Computed values

[r2SCAN+rVV10] freestanding (010)-oriented antipolar Pbca Hf0.5Zr0.5O2 thin film with a thickness of 6 cation layers, Miller indices referred to a 10.0 × 5.2 × 5.1 Å cell, alternating Hf and Zr planes, 2 O each replaced by 2 F per surface per 51 Å² cell (remark: not checked against measurements): surface stress f_xx (x along the 5.06 Å cell edge, tensile > 0) = -0.37 N/m, surface stress τ transverse to the 5.06 Å unit-cell edge (τ > 0 tensile) = -0.32 N/m, magnitude of the surface stress f_xy (x along the 5.06 Å cell edge) = 0.00 N/m